r²SCAN ΔSCF on r²SCAN+rVV10 geometries gives an Al atom (in AlCl2; bonded to 2 Cl, and to 2 O of the surface) of the adsorbed product of the step O-H* + AlCl3 → O-AlCl2* + HCl on amorphous HfO2 surface at a coverage of 6.7 OH per nm² (areal coverage of 0.84 per square nanometer) (remark: its lab check passed, but had no case like this; one small patch, and a learned potential made the glass; its calibration, in a metal, may not carry over; the product may have lower forms) an Al 2p3/2 binding energy (referenced to the vacuum level of the adsorbate-free surface, calibrated to one measured line) of 78.78 eV.